- pristine RuAl (110) facet, surface Ru atom (bonded to 6 Al and 4 Ru, and to Cl and Ga of the adsorbate; 0.2 Å above the adsorbate-free surface's top heavy atom) beside reacted GaCl3 (split into ClGa (on Ru) and 2 × Cl (on Al and Ru)), 1.00 nm⁻² coverage: r2SCAN on r2SCAN+rVV10 geometries (remark: other products may be lower) ground-state Bader charge of Ru -1.53 e, Bader charge on core-ionised Ru, counting the hole's positive charge -1.40 e
- Ru(0001)-p(2×2)-O (θ = 1/4, hcp sites), surface Ru atom (bonded to H and 9 Ru, and to C of the adsorbate; 1.2 Å below the adsorbate-free surface's top heavy atom) beside intact adsorbed Pt(MeCp)Me3, 0.99 nm⁻² coverage: r2SCAN on r2SCAN+rVV10 geometries (remark: partly dissociated, with a bond stretched by over 18%) ground-state Bader charge of Ru 0.07 e, Bader charge on core-ionised Ru, counting the hole's positive charge -0.22 e